DFT results

Formula; Method; Remark; Upper limit of log10 k∞ (k∞ in s⁻¹) at 200 °C; Upper limit of log10 k∞ (k∞ in s⁻¹) at 300 °C; Upper limit of log10 k∞ (k∞ in s⁻¹) at 400 °C
the gas-phase reaction GaH2(NH2) → GaH2 + NH2; a collision-limit estimate on PBE0-D3(BJ); not checked against measurements; -23.9; -16.6; -11.5
gas-phase reaction GeH3(OH) → GeH3 + OH; a collision-limit estimate on CCSD(T)//PBE0-D3(BJ); not checked against measurements; -28.6; -20.6; -15.0
the gas-phase reaction V(NCO)4 → V(NCO)3 + NCO; a collision-limit estimate on CCSD(T)//PBE0-D3(BJ); "not checked against measurements; the program warned about an electronic state"; -20.2; -13.4; -8.7
gas-phase reaction HfCpEt3 → HfCpEt2 + Et; a collision-limit estimate on ωB97M-V//PBE0-D3(BJ); not checked against measurements; -14.5; -8.5; -4.3
gas-phase reaction HfCp(OH)3 → HfCp(OH)2 + OH; a collision-limit estimate on CCSD(T)//PBE0-D3(BJ); not checked against measurements; -39.8; -29.9; -23.0
the gas-phase reaction Sn(NMe2)(OH)3 → Sn(OH)3 + NMe2; a collision-limit estimate on CCSD(T)//PBE0-D3(BJ); not checked against measurements; -9.1; -4.1; -0.7
gas-phase reaction SbCl2(OSiMe3) → SbCl2 + OSiMe3; a collision-limit estimate on r2SCAN-D4//PBE0-D3(BJ); not checked against measurements; -19.9; -13.0; -8.1
gas-phase reaction AlCl(OH)2 → Al(OH)2 + Cl; a collision-limit estimate on PBE0-D3(BJ); not checked against measurements; -36.8; -27.5; -21.0